First-principles data

olivine LiFePO4, biaxial ε∥ = -2%, (001) plane | DFT-PBEsol (remark: not the ground state) | longest distance from P to its first shell of neighbours: 1.566 Å | strain normal to the (001) plane: 1.388 %
TaNbP2 [Imm2], -1% uniaxial strain along [010] | DFT-PBEsol | longest distance from P to its first shell of neighbours: 2.518 Å | mean transverse strain: 0.321 %
GaB5N4P2 [Amm2], under 4.5 GPa | PBE+D3(BJ) | longest distance from P to its first shell of neighbours: 1.790 Å | change in volume: -9.267 %
Ta2N2PCl [Pc], +2% biaxial strain in the (010) plane | DFT-PBE | longest distance from P to its first shell of neighbours: 2.552 Å | strain normal to the (010) plane: -1.048 %
ordered Ga0.6Al0.4P0.8As0.2 [Cm], +2% [001] uniaxial strain | DFT-PBEsol | longest distance from P to its first shell of neighbours: 2.399 Å | mean transverse strain: -0.380 %
β-ZnP2O6, -1% [010] uniaxial strain | DFT-PBEsol | longest distance from P to its first shell of neighbours: 1.616 Å | mean transverse strain: 0.188 %
ordered GaP0.4As0.4Sb0.2 [Cm], biaxial ε∥ = +2%, (001) plane | DFT-PBEsol | longest distance from P to its first shell of neighbours: 2.420 Å | strain normal to the (001) plane: -1.428 %
BiP6 [C2/m], +1.5% [001] uniaxial strain | DFT-PBEsol | longest distance from P to its first shell of neighbours: 2.909 Å | mean transverse strain: -0.241 %
InGaAlP3 [Cm], biaxial ε∥ = +0.8%, (100) plane | DFT (r2SCAN) | longest distance from P to its first shell of neighbours: 2.562 Å | strain normal to the (100) plane: -0.461 %
α-WP2, -0.8% [010] uniaxial strain | DFT-PBEsol | longest distance from P to its first shell of neighbours: 2.781 Å | mean transverse strain: 0.155 %
VP2O7 [P21], biaxial ε∥ = -2.4%, (100) plane | DFT-PBE | longest distance from P to its first shell of neighbours: 1.614 Å | strain normal to the (100) plane: 1.018 %
Ga2NP [Cm], +1.5% [001] uniaxial strain | DFT-PBEsol | longest distance from P to its first shell of neighbours: 2.369 Å | mean transverse strain: -0.370 %
Sc3RuIr2P3 [Amm2], -2% biaxial strain in the (010) plane | DFT-PBEsol | longest distance from P to its first shell of neighbours: 2.679 Å | strain normal to the (010) plane: 1.505 %
β-CrPO4 [Cmcm], -1.5% biaxial strain in the (001) plane | DFT (r2SCAN) (remark: not the ground state) | longest distance from P to its first shell of neighbours: 1.569 Å | strain normal to the (001) plane: 1.292 %
BaPbPI [Pmm2], at 0.5 GPa | DFT-PBE | longest distance from P to its first shell of neighbours: 3.080 Å | change in volume: -3.192 %
PAsO4 [Pnma], biaxial ε∥ = -3%, (100) plane | r²SCAN+D3(BJ) | longest distance from P to its first shell of neighbours: 1.563 Å | strain normal to the (100) plane: 2.978 %